Formula  Symmetry  System  Functional  Remark  me* [m0]
cubic perovskite CaTiO3  -  at 1.5 GPa  GLLB-SC  -  0.71
Mg3Zn5S8  Pm  -2% biaxial strain in the (100) plane  r2SCAN meta-GGA  -  0.22
O6 Si2 Zr1  No. 21  -  DFT (PBEsol)  -  0.62
NaCuH2S2  Pccm  -1% biaxial strain in the (010) plane  r2SCAN meta-GGA  -  0.43
ordered Hf0.5Zr0.5O2  No. 88  +1% biaxial strain in the (001) plane  TPSS  -  0.83
I1 O1 Y1  No. 129  -  r2SCAN meta-GGA  -  1.62
Li2TaNbO6  C2/c  -  PW91  doubtful  3.27
Ba3O2Se  I4/mmm  -  DFT-LDA  -  0.39
ordered ZnS0.6Se0.4  No. 160  -  DFT (PBE)  -  0.15
Cd4S3Se  P-43m  -2% uniaxial strain along [110]  DFT (PBE)  -  0.10
GaPO4  I-4  -  rSCAN  -  0.55
ordered Ga0.2Al0.8P  No. 44  -0.5% uniaxial strain along [010]  LAK  doubtful  0.35
Cl1 Cu1 F1 H1  No. 160  +2% biaxial strain in the (0001) plane  PBE+D3(BJ)  -  0.36
In1 O3 Sc1  No. 155  -  RPBE  -  0.35
ordered ScGa0.5Al0.5O3  No. 8  +2.4% biaxial strain in the (100) plane  DFT (PBEsol)  -  0.45
In2 N3 Sc1  No. 36  -  DFT (PBE)  -  0.38
cubic HfO2  -  at 9 GPa  DFT (PBE)  -  0.83
B1 N4 Sc3  No. 6  at 9 GPa  DFT (PBEsol)  -  0.87
ordered Sc0.875In0.125N  No. 12  -0.5% biaxial strain in the (010) plane  DFT (PBE)  -  0.28
La2PbS4  I-42d  -2.4% biaxial strain in the (110) plane  DFT (PBEsol)  doubtful: the k-points may have missed a band edge, or a crossing of bands  0.97
Br2 O2 Pb1 Zr1  No. 99  -  GLLB-SC  -  1.47
ordered Ge0.5Sn0.5S2  No. 82  -  DFT (PBEsol)  -  0.34
ordered Sc0.5Al0.5N  No. 8  -  r2SCAN meta-GGA  -  1.12
GaTe  -  sheet  DFT (PBEsol)  -  0.27